r²SCAN on HSE06 geometries run on hexagonal La2O3 in P-3m1, N on O's site next to Si on La's site, charge +3, spin 1/2, on the O site with 4 La at a mean 2.39 Å, about C1 symmetry, nucleus: La with 7 O at 2.33 to 2.80 Å and 1 N at 3.01 Å, 3.01 Å from the atom with the most spin (remark: the isotropic part lacks core polarization) finished: isotropic ¹³⁹La hyperfine coupling a = -15.4 MHz, axial ¹³⁹La hyperfine coupling b (A∥ = a + 2b) = -2.41 MHz